DFT results

crystal & space group & case & functional & remark & result \\
\hline
thermal ALD of CoSi2 on Si-terminated CoSi2(111) from Co(iPr-amd)2, then SiH4, then H2 & - & doses: 10 Pa for 2 s then 100 Pa for 10 s then 100 Pa for 10 s, with 5 s purges, iPr-amd: N,N'-diisopropylacetamidinate & a mean-field microkinetic model on RPBE//rev-vdW-DF2 (worse than guessing on published processes) & this model missed its lab check; growth from the precursor alone may be false; the precursor already loosens a ligand as it lands; the model has no sink for the precursor's carbon, so any that stays limits growth; the precursor may be bound too weakly, as this method favours another spin; saturation is unsure, as dense layers rebuild the surface; no growth of CoSi2; that may be false, as this functional puts deposition too far uphill; not yet steady & net per-cycle Co growth at 100 °C 0.00 atoms/nm²; net per-cycle Si growth at 100 °C 0.00 atoms/nm² \\
B4C & Cm & interstitial Zn, with the pure elements as reservoirs & hybrid DFT (HSE06) & a lower state may be missing; not checked against measurements & formation energy with the Fermi level at midgap 5.57 eV; most stable charge state with the Fermi level at midgap 2 e; formation energy at the VBM for charge state +2 1.77 eV; formation energy at the VBM for charge state 0 6.28 eV; formation energy at the VBM for charge state -2 12.51 eV \\